According to MS0, BeCd$_{2}$SeTe$_{2}$ [I$\bar{4}$m2, tetragonal] has a formation energy of -0.47 eV per atom.

According to DFT-r2SCAN, the point defect V$_{Pd}^{×}$ (next to 12 Pd) in CoPd$_{7}$ intermetallic [Fm$\bar{3}$m, cubic] (32-atom supercell) (remark: doubtful) has a density of states within about 0.4 eV of the Fermi level of 1.024 states/eV per atom, a spin polarisation near the Fermi level of -39.26 % and a net spin moment of the cell of 19.37 μB.

At the ωB97X level, Al$_{5}$P$_{2}$AsSb$_{2}$ [Cm, monoclinic] shows a calculated widest gap near the Fermi level of 5.276 eV and a calculated gap between filled and empty levels of 5.276 eV.

According to DFT (LDA), a (101) slab of titanium selenide (Ti$_{5}$Se$_{4}$) [I4/m, tetragonal] (thickness t = 6.5 Å) (remark: doubtful: it includes the strain energy of another functional's geometry) has a surface energy of 1.65 J/m².

At the DFT-HSE06 level, the point defect W$_{Ta}^{×}$ in tantalum niobium tungsten carbide (TaNb$_{2}$WC$_{3}$) [R3m, rhombohedral] (28-atom supercell) shows a density of states within about 0.4 eV of the Fermi level of 0.357 states/eV per atom.

According to MACE-MPA-0 (machine-learned potential), a (010) slab of scandium titanium ruthenium silicide (Sc$_{2}$TiRu$_{3}$Si$_{3}$) [Amm2, orthorhombic] (thickness t = 5.8 Å) has a surface energy of 2.02 J/m².

At the DFT-HSE06 level, a (10$\bar{1}$0) slab of yttrium zinc germanide (Y$_{2}$Zn$_{6}$Ge$_{3}$) [P$\bar{6}$2m, hexagonal] (thickness t = 12.9 Å) shows a work function of 3.78 eV.

According to MVS, Er substituting for Sn in Ti2Sn [P63/mmc] (25% Er) (remark: doubtful: the cells may be in different spin or electronic states, so their differences needn't come from the stated change) has a density of states within about 0.4 eV of the Fermi level of 0.794 states/eV per atom.

According to DFT-r2SCAN, Ta$_{4}$Fe$_{15}$NiRh$_{4}$ intermetallic [R3m, rhombohedral] has a density of states within about 0.4 eV of the Fermi level of 0.814 states/eV per atom, a spin polarisation near the Fermi level of -44.99 % and a largest spin moment on one atom of 2.633 μB.

According to DFT-r2SCAN, the point defect P$_{Se}$ (site 1 of 2) in barium gallium selenide (BaGa$_{2}$Se$_{4}$) [Cccm, orthorhombic] (site fraction 1/16) has a substitution energy of 2.36 eV.

According to DFT-HSE06, ZrVRh$_{6}$ intermetallic [P4/mmm, tetragonal] has a density of states within about 0.4 eV of the Fermi level of 0.480 states/eV per atom.

At the r²SCAN+SOC level, the point defect In$_{Pd}$ (11-fold site) in Ca$_{2}$Pd$_{6}$Ga intermetallic [C2/m, monoclinic] (site fraction 1/24) shows a density of states within about 0.4 eV of the Fermi level of 0.326 states/eV per atom.

At the DFT-r2SCAN level, the point defect V$_{Ti}^{×}$ (site 1 of 2) in titanium cobalt sulfide (Ti$_{3}$CoS$_{6}$) [R$\bar{3}$, rhombohedral] (30-atom supercell) (remark: doubtful) shows a spin polarisation near the Fermi level of 3.92 % and a net spin moment of the cell of 2.191 μB.

According to r²SCAN+rVV10, tantalum ruthenium silicide (Ta$_{2}$RuSi$_{2}$) [C2/m, monoclinic] has a calculated band gap of 0.00 eV.

According to vdW-DF-C09, the point defect B$_{N}$ (site 2 of 2) in silver tricyanomethanide [Ima2, orthorhombic] (5.56% B doping) has a calculated widest gap near the Fermi level of 2.224 eV and a calculated gap between filled and empty levels of 0.998 eV.

According to optPBE-vdW, the point defect Ga$_{Co}^{×}$ in BaCoGa$_{4}$ intermetallic [Pmma, orthorhombic] (vs. pure elements, 24 atoms/cell) (remark: doubtful: it includes the strain energy of another functional's geometry) has a formation energy of 0.79 eV.

According to HSE06+D3, a freestanding sheet of Bi$_{2}$In$_{3}$SbTe$_{9}$ [Cm, monoclinic] (1-layer) has a mean distance to the nearest neighbour of 2.930 Å, a height between the outermost atoms of 7.212 Å, a lattice constant a of 7.362 Å and a lattice constant b of 12.85 Å.

According to PBEsol+DMFT, RhPt2Zn [I4/mmm] has a largest lasting moment of a d shell in the paramagnet of 0.287 μB, a largest instantaneous moment of a d shell of 1.221 μB and a mass enhancement of the quasiparticles of 1.206.

At the r²SCAN+SOC level, Mo2C [Pbcn] shows a density of states within about 0.4 eV of the Fermi level of 0.549 states/eV per atom.

At the DFT-PBEsol level, a (11$\bar{2}$0) slab of CoCu$_{2}$Al$_{3}$ intermetallic [P3m1, trigonal] (thickness t = 4.1 Å) shows a work function of 4.27 eV.

At the r²SCAN+SOC level, copper platinum antimonide (CuPtSb) [F$\bar{4}$3m, cubic] (remark: doubtful: it includes the strain energy of another functional's geometry) shows a formation energy of -0.22 eV per atom.

According to DFT-r2SCAN, Ta$_{5}$Ru intermetallic [P4/mmm, tetragonal] has a lattice constant a of 3.221 Å, a lattice constant c of 9.941 Å, a density of 16.20 g/cm³, a mean distance to the nearest neighbour of 2.802 Å and a shortest distance between two atoms of 2.770 Å.

According to MS1, the point defect V$_{Si}^{×}$ (site 2 of 6) in SnSi$_{6}$C$_{2}$Ge$_{5}$ [P1, triclinic] (vs. pure elements, 28 atoms/cell) (remark: doubtful: it includes the strain energy of another functional's geometry) has a formation energy of 1.19 eV.

According to PET-MAD-S 1.6 (machine-learned potential), Sn substituting for As in Sc2PAs [P4/mmm] (1 in 8) has a substitution energy of 3.16 eV.

According to DFT-r2SCAN, barium orthostannate [Ama2, orthorhombic] has an electron effective mass of 0.43 electron masses.

According to BEEF-vdW, a (110) slab of Hf$_{3}$Mn$_{2}$Pd intermetallic [P4/mmm, tetragonal] (thickness t = 9.0 Å) (remark: doubtful: the cells may differ in a second way, such as a distortion that only some of them made, so their differences needn't come from the stated change) has a work function of 4.17 eV.

At the DFT-HSE06 level, a (101) slab of barium rhodium germanide (BaRh$_{2}$Ge$_{2}$) [I4/mmm, tetragonal] (thickness t = 11.8 Å) (remark: doubtful: it includes the strain energy of another functional's geometry) shows a surface energy of 1.28 J/m².

At the DFT-r2SCAN level, the point defect I$_{Te}$ (next to 3 Cu and 1 Ga) in copper gallium telluride [P3m1, trigonal] (site fraction 1/18) (remark: doubtful: the average over energy may be far from the value at the Fermi level itself, and can even change the other way) shows a density of states within about 0.4 eV of the Fermi level of 0.225 states/eV per atom.

According to DFT-r2SCAN, a neutral Co vacancy in Mo2CoNi [P4/mmm] (32-atom cell) has a density of states within about 0.4 eV of the Fermi level of 0.765 states/eV per atom, a spin polarisation near the Fermi level of 11.82 %, a net spin moment of the cell of 5.479 μB and a largest spin moment on one atom of 1.454 μB.

According to DFT-HSE06, the (100) SrNbNO$_{2}$ surface [I4cm, tetragonal] (thickness t = 5.5 Å) has a surface energy of 1.04 J/m².

At the r²SCAN-L level, Li5Y3 [Amm2] (remark: doubtful: it includes the strain energy of another functional's geometry) shows an energy of mixing from Li and Y in the P63/mmc structure of 165.4 meV/atom.

According to DFT-HSE06, the point defect Zr$_{Au}$ in bcc gold (site fraction 1/32) has a density of states within about 0.4 eV of the Fermi level of 0.231 states/eV per atom.